Simulation summary

* In2AlBO6 [R32]: revTPSS (remark: doubtful) hole effective mass (harmonic mean over directions) 2.819 m_e
* Sn2GeSe6 [C2/m], sheet, 2 layers thick: SCAN hole effective mass (harmonic mean over directions) 0.338 m_e